Calculated properties

formula  space group  case  method  remark  result
Sc3As2Te  P63/mmc  -  TM  -  density of states within about 0.4 eV of the Fermi energy 0.296 states/eV per atom
SnGe11  #146  neutral tin monovacancy, supercell of 48 atoms  DFT-HSE06  -  density of states within about 0.4 eV of the Fermi energy 0.136 states/eV per atom
GeSbTe3  -  phosphorus-on-antimony substitution in a sheet, substituted fraction x = 1/8  HSE12  -  density of states within about 0.4 eV of the Fermi energy 0.376 states/eV per atom
Ti4C2SbP  P-6m2  neutral P vacancy, 32-atom cell  DFT-r2SCAN  -  density of states within about 0.4 eV of the Fermi energy 0.518 states/eV per atom
Ni5Ge3  #193  aluminum-on-germanium substitution, substituted fraction x = 1/12  DFT-HSE06  -  density of states within about 0.4 eV of the Fermi energy 0.260 states/eV per atom
ScHfIrCu  #216  -  DFT-PBEsol  -  density of states within about 0.4 eV of the Fermi energy 0.647 states/eV per atom
La2Au4GaSi3  C222  -  HSE12s  -  density of states within about 0.4 eV of the Fermi energy 0.297 states/eV per atom
Ag7Cu  #225  zinc-on-copper substitution, substituted fraction x = 1/4  DFT-r2SCAN  -  density of states within about 0.4 eV of the Fermi energy 0.261 states/eV per atom
Mg2YPt9  #123  -  optB88-vdW  -  density of states within about 0.4 eV of the Fermi energy 0.773 states/eV per atom
TiMoAl6  #123  germanium-on-aluminum substitution (next to 8 Al and 4 Ti), substituted fraction x = 1/24  DFT-r2SCAN  -  density of states within about 0.4 eV of the Fermi energy 0.323 states/eV per atom
Sc6SbAs3S2  #2  -  HISS  -  density of states within about 0.4 eV of the Fermi energy 0.252 states/eV per atom
YSc2Pd4Zn  R-3m  Lu substituting for Y, 1 in 4  rev-vdW-DF2  -  density of states within about 0.4 eV of the Fermi energy 0.624 states/eV per atom
Hf4O  #221  zirconium-on-hafnium substitution (14-fold site), substituted fraction x = 1/32  DFT-PBEsol  -  density of states within about 0.4 eV of the Fermi energy 0.740 states/eV per atom
Ru3PtPd2Si3  #6  neutral silicon on the palladium site (3-fold site), supercell of 36 atoms  OFR2  doubtful: the cell, or its vacuum, may be too small for this result  density of states within about 0.4 eV of the Fermi energy 0.646 states/eV per atom
TaSe2  P-6m2  I substituting for Se (site 1 of 4), 1 in 24  SCAN+rVV10  -  density of states within about 0.4 eV of the Fermi energy 0.619 states/eV per atom
YAlSn2  #123  -  DFT-HSE06  -  density of states within about 0.4 eV of the Fermi energy 0.399 states/eV per atom
WPt2Ni2  #12  neutral interstitial hydrogen atom, supercell of 30 atoms  DFT (LDA)  -  density of states within about 0.4 eV of the Fermi energy 0.802 states/eV per atom
KOsOCl4  -  cesium-on-potassium substitution in a sheet, substituted fraction x = 1/4  DFT-r2SCAN  -  density of states within about 0.4 eV of the Fermi energy 0.471 states/eV per atom; spin polarization P close to the Fermi level -42.62 %; maximum site-projected spin moment 0.299 μ_B
Ba2MgAu  #160  lead-on-magnesium substitution, substituted fraction x = 1/7  rev-vdW-DF2  -  density of states within about 0.4 eV of the Fermi energy 0.942 states/eV per atom
Nb4AsP3  Cm  neutral Nb vacancy (site 1 of 8), 32-atom cell  HSE03  -  density of states within about 0.4 eV of the Fermi energy 0.367 states/eV per atom
MnV2WO8  Cmmm  -  DFT-PBEsol  -  density of states within about 0.4 eV of the Fermi energy 0.597 states/eV per atom; spin polarization P close to the Fermi level 23.24 %; maximum site-projected spin moment 3.071 μ_B
TiNbZnSn  #47  -  DFT-r2SCAN  -  density of states within about 0.4 eV of the Fermi energy 0.481 states/eV per atom
Sc3Ir2Cu  #65  neutral iridium monovacancy, supercell of 24 atoms  DFT-r2SCAN  -  density of states within about 0.4 eV of the Fermi energy 0.536 states/eV per atom
La2Cu4ZnSi3  #21  arsenic-on-silicon substitution (4-fold site), substituted fraction x = 1/9  DFT-r2SCAN  -  density of states within about 0.4 eV of the Fermi energy 0.396 states/eV per atom
Ca5In2  #15  mercury-on-indium substitution, substituted fraction x = 1/8  DFT-HSE06  -  density of states within about 0.4 eV of the Fermi energy 0.495 states/eV per atom
CaMg2Cu2  #139  neutral calcium on the magnesium site, supercell of 25 atoms  OFR2  -  density of states within about 0.4 eV of the Fermi energy 0.477 states/eV per atom
TaVPt6  P4/mmm  Nb substituting for V, 1 in 4  DFT-PBEsol  -  density of states within about 0.4 eV of the Fermi energy 0.808 states/eV per atom; spin polarization P close to the Fermi level 55.78 %; total spin moment per cell 7.906 μ_B; maximum site-projected spin moment 2.068 μ_B
Zr5Rh2Pt  #69  neutral rhodium monovacancy, supercell of 32 atoms  DFT-PBEsol  -  density of states within about 0.4 eV of the Fermi energy 1.102 states/eV per atom
ordered W0.75Mo0.25O2  #8  -  AM05  -  density of states within about 0.4 eV of the Fermi energy 0.211 states/eV per atom
pentatantalum trisilicide  #69  palladium-on-silicon substitution (9-fold site), substituted fraction x = 1/12  mBEEF  -  density of states within about 0.4 eV of the Fermi energy 0.320 states/eV per atom
Ba2Pd3Ga4Sn  #21  neutral palladium monovacancy (5-fold site), supercell of 30 atoms  DFT-HSE06  -  density of states within about 0.4 eV of the Fermi energy 0.419 states/eV per atom
HfZr9Ga6O2  #12  middle impurity pair  DFT-PBEsol  -  density of states within about 0.4 eV of the Fermi energy 0.611 states/eV per atom; energy change ΔE on forming the pair from isolated defects 0.005 eV